Calculated properties

Within rev-vdW-DF2, atomic Al adsorbed on Al-terminated Al3Ti(110) precovered with 10.7 C per nm² (1.4 nm² cell) (remark: the surface itself rearranges; the layer rearranges into a lower form than its reference; the layer has a lower arrangement that the search missed; may include a further rebuilding of the surface) is found to have a change in work function due to adsorption of 0.07 eV and a maximum harmonic vibrational wavenumber of the adsorbate of 292 1/cm. Within DFT-HSE06, V_Si near the Al2O3/4H-SiC(0001) interface (0.8 Å into the 4H-SiC from interface 1, the Si face, (0001), of 4H-SiC against Al2O3, at a site bonded to 3 C + 1 O) (remark: one site in one model; the defect moves or rebonds away from this site) is found to have a net spin moment of the cell at charge -4 of 0.00 μB and a d_min(O-C) across the vacancy, q = -4 of 2.95 angstrom. Within transition-state theory on PBEsol, a single aluminum adatom at the B-type step edge, with its triangular microfacet, on palladium (111) (remark: the same calculation in r2SCAN+rVV10 missed its lab check on barriers; the adatom is metastable, as it's lower once it enters or rearranges the surface; the program warned about an electronic state) is found to have a Γ_edge per path for hops along the step foot at 25 °C of 1.7e+07 s⁻¹, a Γ_edge per path for hops along the step foot at 100 °C of 2e+08 s⁻¹, a Γ_edge per path for hops along the step foot at 250 °C of 3.4e+09 s⁻¹ and a Γ_edge per path for hops along the step foot at 400 °C of 1.6e+10 s⁻¹. the aqueous cleavage of the Si-O bond of Si(OH)3-OAl(OH)3⁻ (a cluster model of a silicate of Al) by water (helped by H3PO4) (3 further explicit waters, etchant at 1 mol/L, associative path) was studied in LC-ωPBE-D3(BJ)/SMD//B3LYP-D4 (remark: this method missed its lab check; the change with temperature is unreliable; the metal has fewer neighbors than in many solids, so may react far more easily than its film; the metal may hold too few waters; forms with a further bridge, which can be much lower, were left out), where its log10 of the per-bond transition state theory rate in s⁻¹ at 80 °C in 1 M etchant equals 2.1 and its log10 of the per-bond transition state theory rate in s⁻¹ at 160 °C in 1 M etchant equals 2.2. F on C's site next to Mg on Si's site in 4H-SiC (P63mc) (in its lowest form at each charge) was studied in DD-r²SCAN (remark: not checked against measurements), where its lowest diagonal component of the elastic dipole tensor in its principal axes, for charge state +1 and a Fermi level at the valence band edge (positive if it swells the crystal) equals 9.6 eV, its intermediate principal value of the elastic dipole tensor (positive = expansive) for charge state +1, Fermi level at the VBM equals 12.7 eV and its P_max(q = +1, EF = E_VBM), largest eigenvalue of the elastic dipole tensor (positive = expansion) equals 17.0 eV. Within PBEsol on rescaled r²SCAN geometries, a free-standing (11-20) slab, 1.07 nm thick, of Al3Ir (P63/mmc) (5 atomic layers, 300 K, current along [1-100]) (remark: not checked against measurements) is found to have a Sharvin conductance per unit width with EF shifted by -0.2 eV of 6.77 G₀/nm, a Sharvin conductance per unit width with EF shifted by -0.1 eV of 6.44 G₀/nm, a Sharvin conductance per unit width with EF shifted by +0.1 eV of 5.61 G₀/nm and a Sharvin conductance per unit width with EF shifted by +0.2 eV of 5.40 G₀/nm. An O atom (bonded to 1 H at 1.01 Å, 1 Al at 1.84 Å and 1 Hf at 2.09 Å; bonded to the added H; 0.4 Å into the amorphous HfO2 from the interface) at interstitial H (charge +1; 0.6 Å into the amorphous HfO2 from the interface) in a stack of amorphous HfO2 on amorphous Al2O3 was studied in r²SCAN ΔSCF on HSE06 geometries (remark: atoms' shifts narrowly missed their lab check; one small model of the interface; includes a wider rearrangement of the stack), where its ΔBE(O 1s) vs. the interior mean of defect-free amorphous HfO2 equals 2.15 eV. Within r²SCAN ΔSCF on r²SCAN+rVV10 geometries, an F atom (bonded to W; one of 6 alike) of intact adsorbed WF6 on amorphous Si2N2O with 1.7 NH2, 3.4 OH and 3.4 NH per nm² (coverage 0.85 per nm²) (remark: its lab check passed, but had no case like this; one small patch, and a learned potential made the glass; the surface is metastable, as it has a lower form; a bond of the surface opens; less sure, as electrons probably drifted into a level that the hole pulls down) is found to have a F 1s core-level binding energy (CLBE, from the surface's pre-adsorption vacuum level, aligned to one measured peak) of 689.53 eV. C on In's site at the P core of the 90° Shockley partial in InP (F-43m) (Burgers vector 1/6⟨112⟩, line along ⟨110⟩, glide plane (111), core structure: glide set, with the double-period reconstruction, one defect per 16.7 Å of line) was studied in DFT-r2SCAN (remark: this method missed its lab check in Si), where its segregation energy to the dislocation with EF at VBM + 0.49 eV, sign chosen so that positive means attraction equals 0.92 eV and its segregation energy to the dislocation with EF at VBM + 1.03 eV, sign chosen so that positive means attraction equals 1.67 eV. Within rev-vdW-DF2, the reaction SiH2Cl2* → SiHCl2* + H* on Co/Si-terminated CoSi(100) precovered with 3.2 Me-amd per nm² (1.56 nm² cell, Me-amd: N,N'-dimethylacetamidinate) (remark: this method missed its lab check on clean surfaces' barriers; the layer rearranges into a lower form than its reference; the layer has a lower arrangement that the search missed; only an estimate, as no saddle converged; the top lies below the separated reactants or products) is found to have a reverse activation barrier from the separately adsorbed products of 0.42 eV. Within LAK on r²SCAN geometries, heavily selenium-doped SiGe (F-43m, 1.5×10²¹ dopant atoms/cm³ on 6.25% of the germanium sites) (ordered alloy, periodic array of neutral dopants, at the undoped r2SCAN lattice, no spin-orbit coupling) (remark: not checked against measurements; its carriers are neither clearly free nor bound) is found to have a computed mean energy of the in-gap impurity band above the valence band maximum of 1.11 eV, a computed minimum energy E_min of the impurity-derived gap states (vs. VBM) of 0.63 eV, a computed top of the impurity band in the band gap, measured from the valence band maximum of 1.29 eV, an in-gap impurity band (IB) occupancy of 99 %, a degree of localisation on Se of the impurity band in the gap of 15 % and a weight of the in-gap impurity band on the neighbors of Se of 39 %. F_N near the Al2O3/GaN(0001) interface (4.7 Å into the GaN from interface 1, the Ga face, (0001), of GaN against Al2O3) was studied in DFT-HSE06 (remark: one site in one model; this method missed its lab check), where its ε(+2/0) − E_VBM, GaN equals 2.59 eV. Within HSE06 ΔSCF on r²SCAN+rVV10 geometries, a C atom (bonded to N and 3 C; one of 2 alike) of intact adsorbed W(NtBu)2(NMe2)2 on clean MgO(100) slab (coverage 0.57 per nm²) (remark: not checked against measurements) is found to have a core-level C 1s binding-energy shift (relative to C bonded to N and 3 C in gaseous W(NtBu)2(NMe2)2) of -0.28 eV. hexafluorobutadiene adsorbed on a free monolayer of WS2 (coverage 0.72 per nm², intact) was studied in RPBE-D3//r²SCAN+rVV10 (remark: not checked against measurements), where its Ead (negative values indicate attraction to the surface) equals -0.35 eV. Within RPBE ΔSCF on r²SCAN+rVV10 geometries, a surface Pt atom (bonded to 9 Pt, and to C of the adsorbate; 0.1 Å above the adsorbate-free surface's top heavy atom; one of 5 alike) beside the adsorbed product of the step Co(C5H5)(CO)* → Co(C5H5)* + CO* (earlier: CoCp(CO)2 dissociates at its bond to CO) on bare Pt(111) (coverage 0.94 per nm²) (remark: its lab check passed, but had no case like this; the program warned about the relaxation's electronic state; the product may have lower forms) is found to have a Pt 4f7/2 binding energy (referenced to the Fermi level, calibrated to one measured line) of 71.17 eV and a Pt 4f7/2 chemical shift referenced to the substrate's own Pt 4f7/2 line of 0.11 eV. Within harmonic transition-state theory on RPBE//rev-vdW-DF2, the reaction IrCp(CO)2* → Ir(cyclo[CCHCHCHCH])(CO)2* + H* on Ir(111) (remark: an adsorbate's ring lies on the surface, and has nearly left its metal) is found to have a lg(k_fwd/s⁻¹) at 200 °C of 7.2, a lg(k_fwd/s⁻¹) at 300 °C of 8.3, a lg(k_fwd/s⁻¹) at 400 °C of 9.1 and a common logarithm of the rate constant of the back reaction in s⁻¹ per site, at 300 °C and unit coverages of 4.1. Within HSE06 on r²SCAN geometries, an O atom (bonded to 1 In and 3 Zn; 3.87 Å from the defect) at interstitial H (charge -1; as H on metal; nearest metals Zn at 1.6 Å, Zn at 1.7 Å, Zn at 2.7 Å, In at 2.9 Å and Zn at 3.2 Å) in amorphous In-Zn oxide (In:Zn = 1:3) (remark: such values missed their lab check; a learned potential made the glass; usually not the lowest form at this charge; includes a lasting rearrangement of the glass) is found to have a ¹⁷O quadrupolar coupling constant C_Q of 3.03 MHz. the surface reaction ZrF4* + AlI3* → AlFI3* + ZrF3* on Al-terminated D0_23-ZrAl3(110) was studied in harmonic transition-state theory on RPBE//rev-vdW-DF2 (remark: close to its periodic image, so may depend on the cell's size; further bonds break past the saddle), where its log10(kf/s⁻¹) at 200 °C, per site at unit coverages equals -0.4, its log10(kf/s⁻¹) at 300 °C, per site at unit coverages equals 2.0, its log10(kf/s⁻¹) at 400 °C, per site at unit coverages equals 3.7 and its common logarithm of the rate constant of the back reaction in s⁻¹ per site, at 300 °C and unit coverages equals 10.5. A Si atom (bonded to 2 H and 2 N, and to O of the surface) of intact adsorbed SiH2(NEt2)2 on hydroxylated m-HfO2(-111) slab with 2.3 singly coordinated and 2.3 bridge-bonded OH groups per nm² of surface (coverage 0.57 per nm²) was studied in r²SCAN+rVV10, where its smallest bonded Si–H distance equals 1.47 angstrom, its largest bonded Si–H distance equals 1.50 angstrom, its smallest bonded Si–N distance equals 1.93 angstrom, its largest bonded Si–N distance equals 1.98 angstrom, its Si–O(surf) bond length equals 1.72 angstrom and its height above the topmost non-hydrogen atom of the adsorbate-free surface equals 0.7 angstrom. A defect pair of the nitrogen self-interstitial and a sulfur dopant on a nitrogen site in aluminium nitride (AlN) (charge 0, Cs symmetry, local vibrational mode: the 2nd highest of 2) was studied in HSE06 at r²SCAN's lattice (remark: may lie within the host's longitudinal optical band), where its harmonic wavenumber for a supercell of 72 lattice sites with single-k-point sampling equals 925 1/cm. the reaction HI* → H* + I* on Si-terminated tetragonal WSi2(112) precovered with 14.5 O per nm² (1.24 nm² cell) was studied in rev-vdW-DF2 (remark: this method missed its lab check on clean surfaces' barriers; the surface itself rearranges; the layer rearranges into a lower form than its reference; the layer has a lower arrangement that the search missed; the barrier may be too high, as the path starts above the reactants' lowest state; the layer rearranges into a higher form than its reference, and a lower one may exist; may include a further rebuilding of the surface), where its reverse activation barrier from the separately adsorbed products equals 2.71 eV. Within DD-r²SCAN, a defect pair of a beryllium interstitial defect and a boron dopant on a gallium site in gallium mononitride (GaN) (in its lowest form at each charge) (remark: not checked against measurements) is found to have a minimum principal component of the elastic dipole tensor for q = 0 (positive = expansive) of -6.1 eV, a middle principal value of the elastic dipole tensor Pij at q = 0 (positive = expands the crystal) of -6.0 eV and a largest eigenvalue of the defect force-dipole tensor at charge 0 (positive when the defect expands the lattice) of 25.8 eV. Within DFT-r2SCAN, a Zn atom (bonded to 4 O; 3.04 Å from the defect) at interstitial H (charge -1; as H on metal; nearest metals In at 1.8 Å, Zn at 1.8 Å, Zn at 2.8 Å, Zn at 2.9 Å and Zn at 3.0 Å) in amorphous ternary oxide containing indium and zinc in a mole ratio of 1 to 5 (remark: not checked against measurements; a learned potential made the glass; usually not the lowest form at this charge; without the cell's charged background, about 0.2 eV higher per unit of positive charge; with the core hole its sign may differ) is found to have a Zn 1s XPS binding energy shift (initial-state approximation) referenced to the mean of all Zn sites in the defect-free film of 0.04 eV and a Zn 1s binding energy shift in the initial-state approximation, relative to the same atom without the defect of 0.00 eV. Within DFT-r2SCAN, an O atom (bonded to 1 In and 2 Ga; 3.24 Å from the defect) at an O vacancy holding one H (charge -1; as H on metal; the missing O was bonded to 2 In and 1 Zn; nearest metals In at 1.8 Å, In at 1.9 Å, Zn at 2.2 Å, Ga at 3.3 Å and Zn at 3.5 Å) in a-InGaZnO4 obtained at a quenching rate of 3 K ps⁻¹ (remark: such values missed their lab check; a learned potential made the glass; it may ionize in a larger cell; metals trap two of the electrons, and in HSE06 such forms are almost never as stable as charge +1) is found to have a ¹⁷O quadrupolar coupling constant C_Q of 5.18 MHz and a ηQ of 0.63. Within PBE0-D3(BJ)/SMD//B3LYP-D4, the aqueous cleavage of the Si-Ge bond of Si(OH)-Ge at a corner of a ten-atom cage cut from silicon and capped with H, as on a (111) face, with Si elsewhere (a cluster model of SiGe) by HF2⁻ (3 further explicit waters, etchant at 1 mol/L, associative path) (remark: this method missed its lab check) is found to have a complexation free energy at 25 °C (reactant complex minus separated reactants) of 15.8 kJ mol⁻¹, a ΔG of TS1 for Si-F bond formation at 25 °C with respect to the separate reactants of 50.9 kJ mol⁻¹, a Gibbs free energy at 25 °C of adduct intermediate Int1 referenced to the infinitely separated reactants of 40.3 kJ mol⁻¹, a Gibbs free energy of the second intermediate (bond cleaved, new group on the central atom) relative to the separated reactants at 25 °C of 42.6 kJ mol⁻¹, a free energy of the third activated complex (H transfer) relative to the sum of the individual reactant free energies at 25 °C of 54.8 kJ mol⁻¹ and a Gibbs free energy of the product complex relative to the separated reactants at 25 °C of -17.8 kJ mol⁻¹. Within DD-r²SCAN, a palladium dopant on a gallium site in CuAu-type In0.5Ga0.5As (an ordered alloy, in its lowest form at each charge) (remark: the spin is unsure; not checked against measurements) is found to have a V_rel (q = +1, EF = VBM) of -1.6 Å^3, a relaxation volume in charge state +1 with the Fermi level at the conduction band minimum of 14.3 Å^3, a dΔE_f/dε for (001) in-plane biaxial strain (positive in tension), q = +1, εF = 0 at the VBM of -91 meV/%, a minimum strain derivative of the defect formation energy over orientations, uniaxial tension along [100] of the tetragonal cell, charge state +1, Fermi level at the VBM of -111 meV/% and a formation energy change per unit tensile strain under uniaxial stress along [100] (tetragonal axes), highest value over orientations, q = +1, EF at the valence band maximum of 22 meV/%. Within RPBE on r²SCAN geometries, Pt on Nb's site in amorphous Ni60Nb40 (mean over sites) (remark: not checked against measurements; a learned potential made the glass; only 2 sites gave a value) is found to have a substitutional formation energy referenced to bulk Pt and bulk Nb of -0.73 eV. CH3 on Ru(10-15) with 5.9 preadsorbed C2H5 per nm² (1.35 nm² cell) was studied in optB88-vdW//rev-vdW-DF2 (remark: the same calculation in rev-vdW-DF2 missed its lab check on clean surfaces; the layer rearranges into a higher form than its reference, and a lower one may exist; the layer has a lower arrangement that the search missed; the search may have missed a lower arrangement of the layer), where its adsorption energy, with more negative values meaning stronger binding equals -1.70 eV and its change in adsorbate binding energy from the clean surface (positive = weakened, negative = strengthened) equals 0.85 eV. Within RPBE//r²SCAN+rVV10, the etch step (*O)3SiF + HF(g) + NH3(g) → (*O)2SiF2 + *OH + NH3(g) (HF breaking the Si-O back bond, with NH3 as the proton's relay) on α-cristobalite SiO2(101) with 4.9 NH2 per 100 Å² (1.63 nm² cell) (remark: not checked against measurements; a better way to the gas may need less; the surface is metastable, as it has a lower form) is found to have a desorption energy E_des of the volatile product of -0.14 eV. [CuF3(H2O)3]⁰(aq) (octahedral, triplet) was studied in ωB97M-V/SMD//B3LYP-D4 with no outer waters, where its Wiberg index for the copper–fluorine bond equals 0.34 and its Wiberg index of the copper–water bond equals 0.17. a parallel-plate capacitor of wurtzite-type Al0.67Sc0.33N(0001) with both Pt(111) plates grounded (8 cation planes thick, ordered alloy with zigzag chains of the rarer cation, fcc Pt strained to fit the film, abrupt single-domain model, with Ti in place of the metal of the electrode's first plane at its top interface) was studied in TASK on r²SCAN+rVV10 geometries (remark: not checked against measurements; an electrode reconstructed), where its difference in average electron barrier height of the two interfaces (polarization up minus down) equals -0.04 eV. Within HSE06 ΔSCF on r²SCAN+rVV10 geometries, an O atom (in C5H7O2; bonded to C, and to Zr of the surface; accepting an H bond from O) of reacted acetylacetone (enol) (split into C5H7O2 (on Zr) and H (on O)) on bare monoclinic ZrO2(001) (coverage 0.93 per nm²) (remark: not checked against measurements; the surface is metastable, as it has a lower form; other products may be lower) is found to have a core-level shift (CLS) of O 1s with respect to O bound to C in the free acetylacetone molecule of 0.57 eV.